Simulation summary

- Sn3GaPt12 [No. 123], neutral point defect V_{Sn} (site 2 of 2), 32-atom cell, μi = μi(pure element): PBEsol E_form 3.0 eV
- Pt6CoMn [No. 123], neutral point defect V_{Co}, 32-atom cell, μi = μi(pure element): PET-OMat-S (machine-learned potential) (remark: not the ground state) E_form 0.7 eV
- Al7Ag2La2Sr [No. 12], neutral point defect V_{La}, 36-atom cell, μi = μi(pure element): r2SCAN E_form 2.7 eV
- Al4Ga4N5As3 [No. 8], neutral point defect V_{Al} (next to 2 N), 32-atom cell, μi = μi(pure element): PET-OMAD-S (machine-learned potential) E_form 2.3 eV
- CuPd3O6 [No. 146], neutral point defect Cu_{Pd} (site 1 of 3), 40-atom cell, μi = μi(pure element): PBEsol E_form -0.4 eV
- Bi3Ga3Y10 [No. 189], neutral point defect Ar_{i}, 32-atom cell, μi = μi(pure element): HSE06 (remark: doubtful: it includes the strain energy of another functional's geometry) E_form 2.8 eV
- Ti3NbO8 [No. 8], neutral point defect V_{O} (site 3 of 8), 36-atom cell, μi = μi(pure element): BEEF-vdW (remark: doubtful: it includes the strain energy of another functional's geometry) E_form 5.2 eV
- Sc2In2GaN5 [R3m], neutral Ga-on-In antisite (site 1 of 2), 30-atom cell, from the pure elements: r2SCAN (remark: doubtful: it includes the strain energy of another functional's geometry) E_form -0.4 eV
- NbS2F2 [No. 2], neutral point defect S_{i}, 30-atom cell, μi = μi(pure element): PBEsol (remark: doubtful: it includes the strain energy of another functional's geometry) E_form 1.7 eV
- Ba2Pd4GaSb3 [P-4m2], neutral Sb vacancy (4-fold site), 30-atom cell, from the pure elements: r2SCAN E_form 2.3 eV
- ZnMg7O8 [No. 8], neutral point defect V_{O} (site 2 of 8), 32-atom cell, μi = μi(pure element): LDA (remark: doubtful: it includes the strain energy of another functional's geometry) E_form 6.1 eV
- Mo10Si5P [No. 5], neutral point defect V_{Mo} (6-fold site), 32-atom cell, μi = μi(pure element): OFR2 (remark: doubtful: it includes the strain energy of another functional's geometry) E_form 1.1 eV
- Pt3MnO8, neutral point defect V_{Pt} in a sheet, 36-atom cell, μi = μi(pure element): r2SCAN (remark: not the ground state) E_form 4.3 eV
- Sr2AgCuAs2 [P-6m2], neutral As vacancy (next to 3 Cu), 24-atom cell, from the pure elements: PBEsol+D3(BJ) (remark: doubtful: it includes the strain energy of another functional's geometry) E_form 3.9 eV
- Al5P2Sb3 [R3m], neutral P vacancy (site 2 of 2), 70-atom cell, from the pure elements: MACE-MPA-0 (machine-learned potential) E_form 2.6 eV
- FeNaCs2Br6 [No. 139], neutral point defect Na_{i}, 30-atom cell, μi = μi(pure element): r2SCAN (remark: not the ground state) E_form -1.9 eV
- ZrPd5As [P4/mmm], neutral As vacancy, 28-atom cell, from the pure elements: r2SCAN E_form 1.3 eV
- NiCeB4 [No. 139], neutral point defect V_{Ce} (21-fold site), 24-atom cell, μi = μi(pure element): PBEsol E_form 5.3 eV
- In2ZnPdPt2Ti3 [No. 38], neutral point defect V_{Pt}, 27-atom cell, μi = μi(pure element): PET-OMat-S (machine-learned potential) (remark: doubtful: it relaxed to a cell whose proportions differ from the given one's by over 8%) E_form 2.8 eV
- Zr2IrPt3Si4 [P-4m2], neutral Si interstitial, 40-atom cell, from the pure elements: r2SCAN+D3(BJ) E_form 3.7 eV
- BiInCa2N [No. 123], neutral point defect Ca_{In}, 30-atom cell, μi = μi(pure element): HSE06 (remark: doubtful: it includes the strain energy of another functional's geometry) E_form -2.2 eV
- AuPd2RhSc4 [No. 166], neutral point defect V_{Rh}, 32-atom cell, μi = μi(pure element): SevenNet-0 (machine-learned potential) E_form 2.0 eV
- MoW2S5Te [No. 156], neutral point defect V_{Mo}, 36-atom cell, μi = μi(pure element): r2SCAN+D3(BJ) E_form 7.0 eV
- Al9CuAgTi [No. 99], neutral point defect Ag_{Al} (next to 8 Al and 4 Ti), 24-atom cell, μi = μi(pure element): mBEEF (remark: doubtful: it includes the strain energy of another functional's geometry) E_form 0.4 eV
- AuPt3La4 [No. 25], neutral point defect Au_{i}, 32-atom cell, μi = μi(pure element): OFR2 (remark: doubtful: it includes the strain energy of another functional's geometry) E_form 0.5 eV
- Ge5Si3 [No. 38], neutral point defect Si_{Ge} (site 3 of 4), supercell of 48 atoms, under germanium-rich conditions: LDA (remark: doubtful: it includes the strain energy of another functional's geometry) E_form 0.0 eV
- AgYSeTe [No. 35], neutral point defect V_{Se}, 32-atom cell, μi = μi(pure element): PBEsol E_form 3.0 eV
- Bi2PbS4 [No. 166], neutral point defect Bi_{i}, 28-atom cell, μi = μi(pure element): r2SCAN+rVV10 E_form 2.5 eV
- Ni9W4 [No. 166], neutral point defect V_{Ni} (6-fold site), supercell of 52 atoms, under nickel-rich conditions: HSE06 (remark: doubtful: it includes the strain energy of another functional's geometry) E_form 1.2 eV
- V2NbTa2N5 [No. 156], neutral point defect Nb_{Ta} (site 2 of 2), 40-atom cell, μi = μi(pure element): r2SCAN+D3(BJ)-ATM E_form 0.1 eV
- GaAl6P4As3 [Imm2], neutral As-on-P antisite (site 2 of 2), 28-atom cell, from the pure elements: revTPSS (remark: doubtful: it includes the strain energy of another functional's geometry) E_form 0.3 eV
- InLa2CaO [No. 123], neutral point defect V_{O}, 30-atom cell, μi = μi(pure element): r2SCAN E_form 7.0 eV